Calculated properties

According to r2SCAN, Hf6NiSb2 (space group P-62m) has a width of hyperbolic range of 0.10 eV and a mean interband ε2 from 800 to 2500 nm of 29.